Calculated properties

Formula, Case, Method, Remark, Result
delta-HfN, -, PBEsol + Boltzmann transport with electron-phonon scattering, the same calculation in r2SCAN missed its lab check on Hall coefficients for a constant mean free path, ordinary weak-field Hall coefficient at 295 K (negative if electron-like) -1.31 ×10⁻¹⁰ m³/C; phonon-limited Hall mobility at 295 K 12 cm²/(V s)
amorphous InGaZnO_x (In/Ga/Zn molar ratio 3/1/2), "O atom (of a hydroxyl; neighbours In at 2.12 Å (which has 5 O), In at 2.14 Å (5 O); H at 0.981 Å; 0.98 Å from the defect) at interstitial H (charge +1; as a hydroxyl; nearest metals In at 2.6 Å, In at 2.7 Å, In at 2.7 Å, Zn at 2.9 Å and Ga at 3.0 Å)", LAK on r²SCAN geometries, such values missed their lab check; a learned potential made the glass; the structure isn't a minimum in HSE06, quadrupole coupling C_Q of ¹⁷O 6.19 MHz; field-gradient asymmetry η 0.74